First-principles data

Formula, Space group, System, Functional, Remark, Result
"amorphous SiO2 of ordinary density, built by bond switching", -, "one H2 molecule, at one cell's bottleneck, in a ring of 8 Si and 8 O atoms, centred 2.12 Å from the nearest atom of the undisturbed glass, closest contact H to O 2.41 Å", rev-vdW-DF2 on r2SCAN+rVV10 geometries, the same calculation in r2SCAN+rVV10 missed its lab check on average over such films; the glass is a bond-switching model, "ETS − E_gas for permeation (TS: highest point of the easiest path through the glass, gas: free-gas reference state) 0.33 eV; migration energy Em (deepest site to the peak of the lowest-barrier path across the glass) 0.43 eV"
wurtzite AlN with Zn on 12.5% of the cation sites and compensating vacancies on 4.17% of the N sites, -, "stress-free, one quasi-random Al42Zn6N46 cell, uniform polarization reversal through the layered hexagonal structure", DFT (LDA), not checked against measurements, "polarisation switching barrier 178.6 meV per formula unit; ΔE(reversed − initial), same dopant site occupancy 20.0 meV per formula unit"
beta-gallia, -, Co_i defect, r2SCAN with HSE06 band edges, a lower state may be missing; a further charge may be stable; the carriers may be the host's own; a charge may not be stable, most positive thermodynamically stable charge state 4 e
the reaction Mo(NH2)(CO)3* → Mo(NH2)(CO)2* + CO* on Mo/N-terminated β-Mo2N(001), -, -, harmonic transition-state theory on rev-vdW-DF2, this method missed its lab check on barriers; the surface itself rearranges, "common logarithm of the rate constant of the back reaction in s⁻¹ per site, at 300 °C and unit coverages 3.2"
a-Si:H with C_H = 10 at.% (simulation cell: H12Si108), -, "reaction Si-H + HF → Si-F + H2 of one molecule with one Si-H bond, at one 1.49 Å bond picked as typical, with the attacked Si bonded to 2 H and 2 Si, and the leaving H to 1 Si, before the molecule comes", r2SCAN+rVV10, a learned potential made the glass, Bader atomic charge Q of the attacked silicon centre 1.34 e; q_Bader(leaving H) -0.63 e
diamond-cubic Ge, Fd-3m, "Ag on Ge's site, net spin 0 μB at charge +1 and 1 μB at charge 0", DD-r2SCAN, the spin is unsure; depends on the cell's size; such values missed their lab check, "relaxation energy in charge state +1, from the equilibrium geometry of charge state 0 0.03 eV; mean number of phonons emitted (Huang–Rhys factor) on relaxing in charge state +1 from the charge 0 geometry 6.1; 1D effective phonon energy ħΩ, charge +1, +1/0 CCD 5 meV; relaxation energy in charge state 0, from the equilibrium geometry of charge state +1 0.05 eV; mean number of phonons emitted (Huang–Rhys factor) on relaxing in charge state 0 from the charge +1 geometry 5.3; 1D effective phonon energy ħΩ, charge 0, +1/0 CCD 9 meV"
L10 ZnPt, -, -, DFT-r2SCAN, not checked against measurements, "ρ₀λ product along a (constant mean free path approximation) 12.9 ×10⁻¹⁶ Ω m²; product of bulk resistivity and electron mean free path for current along c, with constant mean free path 7.97 ×10⁻¹⁶ Ω m²; direction-averaged ρ₀λ product (constant mean free path approximation) 10.7 ×10⁻¹⁶ Ω m²"
wurtzite AlN containing 8.33 at.% yttrium relative to total cations, -, "(0001)-oriented film at +3% biaxial strain, single Al44Y4N48 special quasirandom structure", DFT-PBEsol, the same calculation in r2SCAN+rVV10 missed its lab check, "ε∞ perpendicular to c 4.93; ε∞,∥ 5.12"